First-principles data

With PBEsol, we obtain for Ir substituting for Co in YCo3Cu2 in P6/mmm (1 in 18) a density of states within about 0.4 eV of the Fermi level of 0.911 states/eV per atom, a spin polarisation near the Fermi level of -49.93 %, a net spin moment of the cell of 20.92 μB and a largest spin moment on one atom of 1.378 μB.
With r2SCAN, we obtain for In₃Al₂PN₃As in Pm, monoclinic a mean distance to the nearest neighbour of 2.126 Å, a mean distance from N to its nearest neighbour of 2.001 Å and a mean distance from P to its nearest neighbour of 2.329 Å.
Calculations on the (100) TiPtNiZn surface in I4̄m2, tetragonal (7.6 Å thick) with HSE06 yield a work function of 4.39 eV.
Calculations on the (110) surface of ErPd2Sn in Fm-3m (7.1 Å film) with PBEsol yield a mean distance to the nearest neighbour of 2.788 Å, a distance between the film's outermost nuclei of 5.081 Å and a shortest distance between two atoms of 2.704 Å.
With PBEsol, we obtain for a neutral Ga-on-Al antisite in Sr5Ga2Al3Sn in P-6m2 (33-atom cell) a density of states within about 0.4 eV of the Fermi level of 0.382 states/eV per atom.
Calculations on Sc2PSe in Pmmn with PBEsol yield a density of states within about 0.4 eV of the Fermi level of 0.365 states/eV per atom.
With sX-LDA, we obtain for the (001) surface of Rb2MoO2S2 in C2/c (4.2 Å film) an ionization potential of 6.05 eV.
Calculations on substitutional Y on the Ba site (YBa) in Ba₂LaTaO₆ in R3̄, rhombohedral (x_Y = 25%) with LDA yield a calculated widest gap near the Fermi level of 3.369 eV and a calculated gap between filled and empty levels of 0.000 eV.
With HSE06, we obtain for In₅N₂PAs₂ in Cm, monoclinic a density of states within about 0.4 eV of the Fermi level of 0.066 states/eV per atom.
With HSE06+D3(BJ), we obtain for substitutional P on the S site (PS) (site 2 of 2) in SeS in P2₁2₁2₁, orthorhombic (site fraction 1/16) a substitution energy of 0.94 eV.
Calculations on the (101̄0) HfIrIn surface in P6̄2m, hexagonal (22.1 Å thick) with PBEsol yield a calculated band gap of 0.00 eV.
With r2SCAN, we obtain for a 2D slab of Hf₃S₂SeTe₃ in R3, rhombohedral (1 layer thick) a calculated smallest direct gap of 0.913 eV.
With HSE06, we obtain for the (100) Ru₃Co₃Ni₂Al₄ surface in P2/m, monoclinic (6.1 Å thick) a calculated band gap of 0.00 eV.
Calculations on a neutral vacancy on the Zr sublattice (VZr) in a sheet of ZrF₄ (simulation box of 40 atoms) with HSEsol yield an electron affinity of 9.88 eV.
With r2SCAN, we obtain for the (101) ScPd₅Zn₄ surface in P4/mmm, tetragonal (9.3 Å thick) a surface energy of 1.58 J/m².
Calculations on MoReSe4 in Pmmn with rVV10 (remark: without LO-TO splitting) yield a highest zone-center phonon frequency of 290 cm⁻¹.
Calculations on substitutional In on the Si site (InSi) in Zr₂Si₂TeSe in P4mm, tetragonal (site fraction 1/8) with r²SCAN+rVV10 yield a substitution energy of 1.29 eV.
With r²SCAN+SOC, we obtain for substitutional Zr on the vanadium site (Zr_V) in L12 VIr₃ (x_Zr = 25%) a density of states within about 0.4 eV of the Fermi level of 0.542 states/eV per atom.
With LDA, we obtain for the (110) MgY₂Sc surface in P4/mmm, tetragonal (7.4 Å thick) a density of states within about 0.2 eV of the Fermi level of 2.092 states/eV per atom.
With HSE06, we obtain for substitutional Cs on the K site (CsK) in orthorhombic KNbO₃ (x_Cs = 25%) a calculated widest gap near the Fermi level of 3.920 eV and a calculated gap between filled and empty levels of 3.920 eV.
With HSE06, we obtain for the (110) K₂NiF₆ surface in Fm3̄m, cubic (11.4 Å thick) an electron affinity of 5.64 eV.
Calculations on Pt₂GeSi₂ in P2₁/m, monoclinic with PET-MAD-S 1.6 (machine-learned potential) yield a volume of 17.0 Å³ per atom.
With SOGGA11, we obtain for Ga substituting for Sb in Au3Sb2 in Ibam (1 in 12) (remark: doubtful: it includes the strain energy of another functional's geometry) a substitution energy of -0.16 eV.
With r2SCAN, we obtain for substitutional Nb on the W site (NbW) (site 3 of 3) in W₃MoS₂Te₆ in Pmm2, orthorhombic (site fraction 1/6) (remark: doubtful: it includes the strain energy of another functional's geometry) a substitution energy of -1.13 eV.